- step HCOOH* + F* → HCOO* + HF* on Ru(0001) with a preadsorbed F coverage of 11.8 nm⁻², 1.02 nm² of surface per periodic cell: rev-vdW-DF2 (remark: this method missed its lab check on clean surfaces' barriers; an adsorbed state may be short-lived; only an estimate, as no saddle converged) E_TS − E(separately adsorbed products) 1.23 eV
- SiH₂I₂* → SiH₂I* + I* on Co/Si-terminated CoSi(100) with 0.6 iPr-dad per nm², 1.56 nm² cell, iPr-dad: 1,4-diisopropyl-1,4-diazabutadiene: r²SCAN+rVV10//rev-vdW-DF2 (remark: the same calculation in rev-vdW-DF2 missed its lab check on clean surfaces' barriers; the energy of spin polarization is rev-vdW-DF2's; the slab's lower magnetic state isn't used) E_TS − E(separately adsorbed products) 0.93 eV